compound & case & functional & remark & vertical emission energy for radiative electron capture at charge state +2 [eV] & vertical optical transition energy for electron ionization at q = +1 [eV] & vertical photoluminescence energy for hole capture at charge +1 [eV] & vertical optical ionization energy, hole to the valence band, initial charge state +2 [eV] \\
\hline
alpha-quartz silica & Cu$_{i}$-C$_{O}$ pair, M$_{tot}$ = 1 μ_B at q = +2, M$_{tot}$ = 2 μ_B at q = +1 & HISS & may be a broken-symmetry spin state; the spin is unsure; such values missed their lab check & 6.19 & 8.60 & 0.37 & 2.78 \\